{"formula": "AlNbF3", "sg": "Pm-3m", "xc": "LDA", "electronic density of states near the Fermi level (within about 0.2 eV) [states/eV per atom]": 1.263}
{"formula": "TaCr2B4", "sg": "Immm", "xc": "LDA", "electronic density of states near the Fermi level (within about 0.2 eV) [states/eV per atom]": 0.688}